SiMe4 adsorbed on amorphous SiO2 with 4.1 OH per nm² (non-dissociative adsorption, θ = 0.69 nm⁻²) was studied in r²SCAN+rVV10 (remark: one small patch, and a learned potential made the glass; the surface is metastable, as it has a lower form), where its sum of the net atomic Bader charges over the adsorbate equals 0.04 e and its vacuum energy level shift on adsorption equals -0.06 eV. Within r²SCAN, a hydrogen interstitial next to a fluorine interstitial in IGZO [P2/m, #10] (row-type Ga/Zn arrangement, net charge: 0, defect symmetry: C1) is found to have a d(H–O) at the defect (84-atom host supercell, 1 k-point) of 0.968 Å, a H···F distance from the defect's H to the nearest acceptor it faces (84-site supercell, single k-point) of 2.026 Å, a d(F–Ga) at the defect (84-atom host supercell, 1 k-point) of 1.928 Å and a total spin moment m_spin of 0 Bohr magnetons.